When cubic YbPb₃ (111) (space group Pm3̄m) (slab thickness = 8.3 Å) is calculated with DFT (r2SCAN), the surface energy is 0.52 J/m². When tetragonal YNiCuSi₂ (100) (space group I4̄m2) (slab thickness = 7.9 Å) is calculated with DFT (PBEsol), the surface energy is 1.96 J/m².